- free-standing HfO2 slab (parent phase: tetragonal P42/nmc, orientation: (101), cation layers: 5), indexed on a 3.6 × 3.6 × 5.2 Å cell, with 2 H2O taken up on each face per 45 Å² cell: r2SCAN on r2SCAN+rVV10 geometries (remark: not checked against measurements; it may have no barrier to the lower form; sensitive to the arrangement of H; only metastable) abs. face-to-face vacuum-level offset 0.01 eV